Computed values

Crystal & Symmetry & Method & Remark & Result \\
\hline
zirconium monoarsenide & Fm-3m & r²SCAN & - & elastic constant (C11) 306 GPa; elastic constant (C12) 35.8 GPa; elastic constant (C44) 41.0 GPa \\
YTeI & Pmmn & r2SCAN+rVV10 & - & elastic constant (C44) 9.8 GPa; elastic constant (C55) 8.1 GPa; elastic constant (C66) 16.2 GPa \\
cesium hexafluorohafnate & P-3m1 & r²SCAN & - & elastic constant (C11) 44.5 GPa; elastic constant (C12) 19.6 GPa; elastic constant (C13) 16.9 GPa; elastic constant (C33) 32.6 GPa; elastic constant (C44) 14.1 GPa; elastic constant (C14) -3.0 GPa \\
intermetallic Ta6WFe5 & Cmmm & r²SCAN & - & elastic constant (C11) 318 GPa; elastic constant (C12) 153 GPa; elastic constant (C13) 139 GPa; elastic constant (C22) 314 GPa; elastic constant (C23) 141 GPa; elastic constant (C33) 337 GPa \\
HfZrAg & I4mm & r²SCAN & - & elastic constant (C11) 183 GPa; elastic constant (C12) 62.2 GPa; elastic constant (C13) 96.1 GPa; elastic constant (C33) 148 GPa; elastic constant (C44) 70.2 GPa; elastic constant (C66) 41.5 GPa \\
ordered Mg0.5Hg0.5Se & Pna21 & r2SCAN+rVV10 & - & elastic constant (C11) 71.4 GPa; elastic constant (C12) 44.0 GPa; elastic constant (C13) 37.5 GPa; elastic constant (C22) 70.0 GPa; elastic constant (C23) 37.2 GPa; elastic constant (C33) 83.7 GPa \\
intermetallic Mg4PdPt2Au & R-3m & r²SCAN & - & elastic constant (C11) 184 GPa; elastic constant (C12) 90.9 GPa; elastic constant (C13) 67.7 GPa; elastic constant (C33) 207 GPa; elastic constant (C44) 23.4 GPa; elastic constant (C14) -33.2 GPa \\
chromium niobium selenide Cr3Nb5Se20 & Pm & r2SCAN+rVV10 & - & elastic constant (C11) 58.4 GPa; elastic constant (C12) 25.2 GPa; elastic constant (C13) 16.7 GPa; elastic constant (C22) 131 GPa; elastic constant (C23) 15.7 GPa; elastic constant (C33) 93.4 GPa \\
silicon ditelluride & Ibam & r2SCAN+rVV10 & - & elastic constant (C11) 17.5 GPa; elastic constant (C12) 9.9 GPa; elastic constant (C13) -1.2 GPa; elastic constant (C22) 16.4 GPa; elastic constant (C23) 5.5 GPa; elastic constant (C33) 71.7 GPa \\
MgGe4V2O12 & P1 & r2SCAN+U & - & elastic constant (C24) 17.3 GPa; elastic constant (C25) -12.8 GPa; elastic constant (C26) 21.0 GPa; elastic constant (C34) 9.1 GPa; elastic constant (C35) 24.7 GPa; elastic constant (C36) -18.3 GPa \\
calcium indium germanide Ca4InGe4 & C2/c & r²SCAN & - & elastic constant (C44) 36.0 GPa; elastic constant (C55) 36.4 GPa; elastic constant (C66) 40.0 GPa; elastic constant (C15) 2.5 GPa; elastic constant (C25) -0.8 GPa; elastic constant (C35) 4.0 GPa \\
intermetallic Sc2RuZn3 & R-3m & r²SCAN & - & elastic constant (C11) 177 GPa; elastic constant (C12) 93.5 GPa; elastic constant (C13) 78.0 GPa; elastic constant (C33) 232 GPa; elastic constant (C44) 76.2 GPa; elastic constant (C14) 17.6 GPa \\
Pb3(SeO3)2I2 & C2/c & r²SCAN & - & elastic constant (C44) 12.6 GPa; elastic constant (C55) 12.9 GPa; elastic constant (C66) 21.7 GPa; elastic constant (C15) -1.0 GPa; elastic constant (C25) 0.8 GPa; elastic constant (C35) 8.4 GPa \\
intermetallic Zr4AgZn & P4/mmm & r²SCAN & - & elastic constant (C11) 158 GPa; elastic constant (C12) 64.9 GPa; elastic constant (C13) 92.6 GPa; elastic constant (C33) 128 GPa; elastic constant (C44) 68.4 GPa; elastic constant (C66) 39.4 GPa \\
SrRhAuGa2 & P4/nmm & r²SCAN & - & elastic constant (C11) 134 GPa; elastic constant (C12) 60.1 GPa; elastic constant (C13) 69.8 GPa; elastic constant (C33) 108 GPa; elastic constant (C44) 34.4 GPa; elastic constant (C66) 40.2 GPa \\
Ba2CaYTe4 & P2/m & r2SCAN+rVV10 & - & elastic constant (C46) 14.8 GPa \\
Ca2W2N5 & C2/m & r²SCAN & - & elastic constant (C11) 196 GPa; elastic constant (C12) 142 GPa; elastic constant (C13) 71.1 GPa; elastic constant (C22) 237 GPa; elastic constant (C23) 104 GPa; elastic constant (C33) 180 GPa \\
rubidium calcium carbonate fluoride & P-62m & r²SCAN & - & elastic constant (C11) 104 GPa; elastic constant (C12) 44.7 GPa; elastic constant (C13) 22.8 GPa; elastic constant (C33) 109 GPa; elastic constant (C44) 16.4 GPa \\
intermetallic Sc5Au4Zn & P4/mmm & r²SCAN & - & elastic constant (C11) 146 GPa; elastic constant (C12) 90.9 GPa; elastic constant (C13) 87.5 GPa; elastic constant (C33) 146 GPa; elastic constant (C44) 57.9 GPa; elastic constant (C66) 60.6 GPa \\
C10H15NO2S & P21 & r2SCAN+rVV10 & - & elastic constant (C46) 0.1 GPa \\
plutonium ruthenium boride PuRuB2 & Pnma & r²SCAN & - & elastic constant (C44) 142 GPa; elastic constant (C55) 110 GPa; elastic constant (C66) 119 GPa \\
ordered TiGe0.25Si1.75 & P-1 & r²SCAN & - & elastic constant (C45) 0.0 GPa; elastic constant (C46) -0.1 GPa; elastic constant (C56) -3.4 GPa \\
intermetallic TaV4Mn5 & P4/mmm & r²SCAN & - & elastic constant (C11) 226 GPa; elastic constant (C12) 38.7 GPa; elastic constant (C13) 70.1 GPa; elastic constant (C33) 151 GPa; elastic constant (C44) 86.9 GPa; elastic constant (C66) 74.0 GPa \\
Y4SbTe3 & Pm-3m & r2SCAN+rVV10 & - & elastic constant (C11) 173 GPa; elastic constant (C12) 16.5 GPa; elastic constant (C44) 17.2 GPa \\
ZnSO4 & F-43m & r²SCAN & - & elastic constant (C11) 84.8 GPa; elastic constant (C12) 75.5 GPa; elastic constant (C44) 15.4 GPa \\
barium indium oxide Ba2InO & Cmcm & r2SCAN+rVV10 & elastically unstable & elastic constant (C44) 24.6 GPa; elastic constant (C55) 28.0 GPa; elastic constant (C66) -3.4 GPa \\
barium copper fluoride BaCuF5 & Immm & r²SCAN & - & elastic constant (C11) 87.0 GPa; elastic constant (C12) 39.3 GPa; elastic constant (C13) 28.3 GPa; elastic constant (C22) 144 GPa; elastic constant (C23) 23.5 GPa; elastic constant (C33) 82.9 GPa \\
magnesium zinc nitride Mg2ZnN2 & C2/m & r²SCAN & - & elastic constant (C46) -1.0 GPa \\
ordered Hf1.5Zr0.5N & C2/m & r²SCAN & - & elastic constant (C46) -6.9 GPa \\
Nb5IrPt4 & P4/mmm & r²SCAN & - & elastic constant (C11) 463 GPa; elastic constant (C12) 108 GPa; elastic constant (C13) 170 GPa; elastic constant (C33) 449 GPa; elastic constant (C44) 153 GPa; elastic constant (C66) 52.3 GPa \\
PdSiSe & Pca21 & r²SCAN & - & elastic constant (C11) 231 GPa; elastic constant (C12) 66.5 GPa; elastic constant (C13) 61.5 GPa; elastic constant (C22) 205 GPa; elastic constant (C23) 51.5 GPa; elastic constant (C33) 243 GPa \\
cobalt trifluoride & C2 & r2SCAN+U & - & elastic constant (C11) 68.1 GPa; elastic constant (C12) -19.1 GPa; elastic constant (C13) 36.6 GPa; elastic constant (C22) 75.9 GPa; elastic constant (C23) 40.6 GPa; elastic constant (C33) 184 GPa \\